tungsten disilicide (I4/mmm, tetragonal), interstitial carbon diffusion, slowest direction, parallel to [001] by PBEsol + harmonic transition-state theory on rescaled r²SCAN geometries and vibrations (remark: not checked against measurements; most of the impurity would be trapped at vacancies, so a measured diffusivity would be lower) → log₁₀[D(100 °C)/(m² s⁻¹)] -19.8, log₁₀[D(400 °C)/(m² s⁻¹)] -13.8, log₁₀[D(800 °C)/(m² s⁻¹)] -11.2, diffusion activation energy Q (from the slope of the Arrhenius plot at 400 °C) 0.99 eV, base-10 logarithm of the Arrhenius prefactor for diffusion in m²/s at 400 °C -6.4